First-principles data

InCdScO4 (R3m), +2.4% (0001) biaxial strain by AM05 → energy relative to the unstrained structure 12.22 meV atom⁻¹, average in-plane stress (σxx + σyy)/2 (tensile > 0) 5.533 GPa
FeMnSr2O6 (P4/mmm), +0.8% (100) biaxial strain by MACE-MPA-0 (machine-learned potential) → volume per atom 12 Å^3/atom
CaTi2GeO6 (Fm-3m) by DFT-LDA → calculated bandgap 1.8 eV
SrCuOTe (Cmcm) by MACE-MPA-0 (machine-learned potential) (remark: doubtful: it relaxed to a cell whose proportions differ from the given one's by over 8%; without LO-TO splitting) → highest phonon wavenumber at q = 0 (without LO–TO splitting) 568 cm^-1